DFT results

According to r2SCAN meta-GGA, Ru at the Σ7 (321)[-111] symmetric tilt grain boundary in fcc Ir (substituting for Ir 2.0 Å from the boundary plane, one solute atom per 0.83 nm²) (remark: this method missed its lab check) has an E_seg vs. substitutional solute in bulk Ir (E_seg < 0: segregation favored) of 0.04 eV.
At the r2SCAN meta-GGA level, Ta at the coincidence interface of Ir(111) with Ta-terminated WC-type TaN(0001) (most open Ir site, solute density 1/1.02 nm⁻², coincidence cell 16:13, twist 13.9°, ε(TaN) = 2.7%, 2.7%) (remark: not checked against measurements; an idealized interface, with no sites tried inside the TaN) shows an E_seg vs. substitutional solute in bulk Ir (E_seg < 0: segregation favored) of 1.41 eV.